[r2SCAN] V_O near an interface of the Al-doped HfO₂/SiO₂/Si(001) stack, 2.3 Å into the amorphous SiO2 from interface 2, the first interface of SiO2 with HfO2, total charge 0, reaction: Si-Si + H2 → Si-H + H-Si (remark: one path at one site in one model; not checked against measurements): energy of the initial state relative to the neutral site alone and H2 in the gas = 0.09 eV, energy of the transition state relative to the neutral site alone and H2 in the gas = 1.91 eV, energy of the final state relative to the neutral site alone and H2 in the gas = -0.82 eV